## wurtsalt ZnZrN2 [P3m1, No. 156], free holes
r²SCAN + SOC results
highest power factor normalised by the relaxation time at 300 K: 9.0 ×10¹⁰ W/(m K² s)
highest power factor normalised by the relaxation time at 600 K: 34 ×10¹⁰ W/(m K² s)
highest power factor normalised by the relaxation time at 900 K: 72 ×10¹⁰ W/(m K² s)

## Cs2CaEuBi2 [P-4m2, No. 115], at 300 K
r²SCAN+rVV10 results
lattice thermal conductivity κL of an individual 100 nm crystallite along the a axis: 0.91 W/(m·K)
intragrain lattice thermal conductivity along b for a grain size of 100 nm: 0.91 W/(m·K)
lattice thermal conductivity along the c axis within a single 100 nm grain: 0.50 W/(m·K)

## PdSnS [Pca21]
DFT (r2SCAN) results
stiffness matrix element C11: 192 GPa
stiffness matrix element C12: 63.5 GPa
stiffness matrix element C13: 60.2 GPa
stiffness matrix element C22: 196 GPa
stiffness matrix element C23: 55.6 GPa
stiffness matrix element C33: 195 GPa

## cubic Sc2O3 [Ia-3, No. 206]
DFT (r2SCAN) results
average linear thermal expansion coefficient at 300 K: 7.0 ×10⁻⁶ K⁻¹
mean αL (300–1000 K): 8.5 ×10⁻⁶ K⁻¹
fully quasi-harmonic thermal expansion coefficient at 300 K: 7.2 ×10⁻⁶ K⁻¹
thermodynamic Gruneisen parameter (300 K): 1.42
isochoric temperature derivative of pressure at 300 K: 3.7 MPa/K
zero-point lattice expansion ΔV/V: 0.76 % of volume
experiment: linear thermal expansion coefficient = 8.1 10⁻⁶/K (single crystal)

## ThSi [Pnma, No. 62]
DFT (r2SCAN) results
Drude plasma frequency in the a direction: 2.5 eV
plasma frequency along the b axis: 2.8 eV
plasma frequency ωp along c: 3.2 eV

## Hf2TeS6 [C2/m], electrons
HSE06 + SOC results
largest ratio of power factor to scattering time at 600 K with a thermopower of at least 100 μV/K in magnitude: 17 ×10¹⁰ W/(m K² s)

## CeHf3O8 [P-1]
DFT (r2SCAN) results
remark: without LO-TO splitting
top zone-centre optical mode: 733 cm-1

## CaLa2ZrO6 [R3, No. 146]
DFT (r2SCAN) results
vibrational free energy at 50 K: 55 meV/atom
vibrational free energy at 100 K: 53 meV/atom
vibrational free energy at 200 K: 41 meV/atom
vibrational free energy at 298 K: 22 meV/atom
vibrational free energy at 600 K: -77 meV/atom
vibrational free energy at 1000 K: -264 meV/atom

## Mn5SiB2 [I4/mcm, No. 140]
DFT (r2SCAN) results
rms vibrational amplitude of manganese along a single axis at T = 298 K: 0.059 angstrom
rms vibrational amplitude of silicon along a single axis at T = 298 K: 0.060 angstrom
rms vibrational amplitude of boron along a single axis at T = 298 K: 0.067 angstrom

## GeSiAsP [P3m1, No. 156]
r²SCAN+rVV10 and r²SCAN results
stiffness matrix element C11: 159 GPa
stiffness matrix element C12: 33.1 GPa
stiffness matrix element C13: 14.3 GPa
stiffness matrix element C33: 24.2 GPa
stiffness matrix element C44: 10.2 GPa
stiffness matrix element C14: 5.9 GPa

## zircon-type ScAsO4 [I41/amd]
DFT (r2SCAN) results
electron Fröhlich parameter αe: 1.93
conduction-band polaron binding energy: 145 meV
m*_pol (electron): 0.84 m0
Fröhlich coupling constant α for holes: 4.48
polaron binding energy Ep (holes): 349 meV
mean longitudinal optical phonon energy: 73 meV

## Ba3PdAl10O20 [C2/m, No. 12]
DFT (r2SCAN) results
remark: without LO-TO splitting
top zone-centre optical mode: 939 cm-1